Simulation summary

With rev-vdW-DF2, we obtain for the elementary step *ZnCl → *Zn + *Cl on Mo(110) (remark: this method puts whole depositions too far uphill) a surface reaction energy ΔE, each adsorbate in its own cell of -0.64 eV.
Calculations on an O atom (in C2H4O; bonded to C, and to Si of the surface) of reacted MeCHO (inserted into a surface Si-Si bond) on Cl/Si(100)-(2×1) (1 ML, one Cl per dimer atom) (coverage = 0.85/nm2) with r2SCAN+rVV10 (remark: other products may be lower) yield a bond length d(O-C) of 1.44 Å, an interatomic distance of the O-Si bond (adsorbate to substrate) of 1.64 Å and a Δz above the uppermost heavy atom of the adsorbate-free surface of -1.1 Å.
Calculations on electron-impact ion-pair formation from gas-phase NbCl5(CO) producing NbCl5⁻ and CO⁺ with ωB97M-V//ωB97X-D3(BJ) (remark: not checked against measurements) yield a 0 K thermochemical threshold energy of 11.10 eV.
Calculations on CsCl-type NiAl(110) / 27.6 O atoms nm⁻² / CsCl-type NiAl(110) (stacking from bottom to top, close-packed rows parallel) with r2SCAN + Landauer transport (remark: this method missed its lab check on sharp joins of pure metals; an idealized interface; tunneling, so only an order of magnitude; it has moments that may be an artifact; a lower structure may exist) yield a specific resistance of 169 fΩ m², an electron reflection coefficient R (mean) of 99.4 % and a ballistic Landauer conductance per unit area of 0.005891 ×10¹⁵ S/m².
With transition-state theory on ωB97M-V//PBE0-D3(BJ) with Lindemann falloff, we obtain for the gas-phase reaction Al(N(CH3)2)F2 → AlHF2 + CH3NCH2 (remark: this method missed its lab check on main-group rates; the saddle lies below the separated products) a log10 of the first-order rate constant in s⁻¹ at 300 °C under 100 Pa of N2 of -1.8.
With PBEsol ΔSCF on HSE06 geometries, we obtain for a Zn atom (bonded to 4 O at 1.91 to 2.10 Å; 2.7 Å from the defect's centre; 0.4 Å into the amorphous InGaZnO4 from the interface) at an O vacancy with added 2 H (charge +4; 0.8 Å into the amorphous SiO2 from the interface) in a stack of a-SiO2 on a-InGaZnO4 (remark: atoms' shifts narrowly missed their lab check; one small model of the interface; includes a wider rearrangement of the stack; the passivant doesn't stay bonded at the defect) a Zn 2p core-level shift with respect to the mean binding energy in the interior of a-InGaZnO4 without the defect of 1.10 eV, a Zn 2p initial-state shift with respect to the average binding energy in the interior of the amorphous InGaZnO4 without the defect of 0.88 eV and a Zn 2p final-state shift, referenced to the mean peak position in the interior of the pristine amorphous InGaZnO4 of 0.22 eV.
With r²SCAN, we obtain for MgCu2-type Al2Sc (remark: not checked against measurements) a squared Drude plasma energy of 17.4 eV².
Calculations on a primary Si recoil in silicon nitride (β-Si3N4 structure, PKA coordinated by 4 N, 182-atom supercell, 0 K, recoil direction [-0.11 -0.13 0.24 1], 23° from the direction to a bonded neighbor, impact parameter 0.7 Å with the N atom 1.6 Å ahead, single trajectory at a PKA energy of 56.3 eV) with r2SCAN molecular dynamics yield a number of N lattice sites left unoccupied of 1, a number of Si lattice sites left unoccupied of 0.00, a final count of defect atoms (interstitials + shifted atoms + antisites) of 2, a N_repl (same-species replacements) of 0.00 and a final PKA distance d_final from its starting site of 0.0 Å.